Formula & Symmetry & Functional & Result \\
\hline
KCaAlF6 & Imma & r2SCAN & quadrupole coupling size (Ca) 4.59 MHz; highest NQR line (Ca) 0.912 MHz; field gradient Vzz (Al) 2.46 ×10²¹ V/m²; field gradient's asymmetry (Al) 0.00; quadrupole coupling size (Al) 8.71 MHz; highest NQR line (Al) 2.61 MHz \\
NaGdTeS & R3m, #160 & r²SCAN+rVV10 & quadrupole coupling size (Gd) 97.5 MHz; highest NQR line (Gd) 48.7 MHz; field gradient Vzz (Te) 3.89 ×10²¹ V/m²; field gradient's asymmetry (Te) 0.01; field gradient Vzz (S) -0.93 ×10²¹ V/m²; field gradient's asymmetry (S) 0.01 \\